Crystal  Symmetry  System  Functional  Bulk modulus [GPa]  experimental value
cubic Mo₃Cr  Fm-3m  at 5 GPa  r2SCAN meta-GGA  289  -
trigonal Al₂CuNi₃  P3m1  -  HSE06 hybrid DFT  146  -
VMnIrNi  Pmmm  -  PET-OMat-S (machine-learned potential)  151  -
tetragonal Zn₂RuZr₃  I4/mmm  I4/mmm order with 67% unlike pairs  DFT (PBEsol)  139  -
ZrTiPd2Si2  R3m  -  SevenNet-0+D3(BJ) (machine-learned potential)  153  -
Sr4CuAuBi2  P4/mmm  -  vdW-DF3-opt2  38  -
monoclinic Mg₂Ge₃ZnS₆  P2/m  -  PET-OMAD-S (machine-learned potential)  76  -
tetragonal CoRu₃WSi₅  P4mm  -  DFT (PBEsol)  258  -
SrAuSe2  C2/m  -  MACE-MPA-0 (machine-learned potential)  37  -
HgS  R3m  on the lattice of CdS  DFT (PBEsol)  68  unstrained HgS (phase not stated): bulk modulus = 68.6 GPa
rhombohedral Ga₂Au₂HfMg₂  R-3m  -  PET-OMat-S (machine-learned potential)  86  -
tetragonal AlSc₄AgSe₈  P-42m  -  r2SCAN meta-GGA  23  -
MoRh3Co2  P-6m2  -  PET-OMat-S (machine-learned potential)  193  -
trigonal Zr₃HfSb₂As₂  P3m1  -  HSE06 hybrid DFT  118  -
cubic AgNiMg₂  Fm-3m  -  DFT (PBEsol)  83  -
trigonal Al₄In₂P₃As₃  P3m1  -  PET-OMAD-S (machine-learned potential)  69  -